{"compound": "Ti3Re6Al", "space_group": "Amm2", "method": "DFT-PBEsol", "shear modulus of elasticity [GPa]": 125, "elastic modulus [GPa]": 323}
{"compound": "Mg6Pt5H7", "space_group": "C2/m", "method": "DFT-r2SCAN", "shear modulus of elasticity [GPa]": 44, "elastic modulus [GPa]": 116}
{"compound": "ScVCoB6", "space_group": "P2/m, monoclinic", "method": "DFT-r2SCAN", "shear modulus of elasticity [GPa]": 210, "elastic modulus [GPa]": 494}
{"compound": "Hf3NbNi2", "space_group": "Fd-3m, cubic", "method": "DFT-r2SCAN", "shear modulus of elasticity [GPa]": 46.7, "elastic modulus [GPa]": 127}
{"compound": "NaPtIr2O6", "space_group": "Cmmm, orthorhombic", "method": "DFT-PBEsol", "shear modulus of elasticity [GPa]": 76, "elastic modulus [GPa]": 202}
{"compound": "Th2NpO6", "space_group": "P-3m1, trigonal", "method": "r2SCAN+U", "shear modulus of elasticity [GPa]": 84, "elastic modulus [GPa]": 222}
{"compound": "Zn2Ga2O5", "space_group": "Cm, monoclinic", "method": "DFT-r2SCAN", "shear modulus of elasticity [GPa]": 28, "elastic modulus [GPa]": 74}
{"compound": "Li3Ti4O8", "space_group": "R-3m, rhombohedral", "method": "DFT-r2SCAN", "shear modulus of elasticity [GPa]": 81, "elastic modulus [GPa]": 201}
{"compound": "RaTcO3", "space_group": "Pm-3m, cubic", "method": "DFT-r2SCAN", "shear modulus of elasticity [GPa]": 104, "elastic modulus [GPa]": 261}
{"compound": "MgVO2", "space_group": "P4/mmm, tetragonal", "method": "r2SCAN+U", "shear modulus of elasticity [GPa]": 120, "elastic modulus [GPa]": 293}
{"compound": "FeCoNi2", "space_group": "F-43m, cubic", "method": "DFT-r2SCAN", "shear modulus of elasticity [GPa]": 53, "elastic modulus [GPa]": 147}
{"compound": "D03 Fe3Co", "method": "DFT-r2SCAN", "shear modulus of elasticity [GPa]": 100, "elastic modulus [GPa]": 258}